DFT results

compound	space group	system	method	result	experimental value
MnAg3S4	I-42m	(100) surface, 14.0 Å film	r²SCAN	⟨dNN⟩ 2.278 Å; distance between the top and bottom atomic planes of the slab 14.50 Å; shortest interatomic distance 2.129 Å	-
Mg2CoAl3	P63/mmc	neutral Al vacancy, 36-atom cell	LDA	density of states within about 0.4 eV of the Fermi energy 0.505 states/eV per atom	-
LaCu2SnSb (lanthanum copper tin antimonide)	Cmme	point defect Pd_Cu (5-fold site), substitution level 1/12	r²SCAN	substitution energy E_sub -0.99 eV	-
InP (indium phosphide)	P42/mnm	(100) surface, 10.8 Å slab	r2SCAN+D3(BJ)-ATM	calculated band gap 1.53 eV	bulk InP (zincblende, F-43m): band gap 1.42 eV (0 K)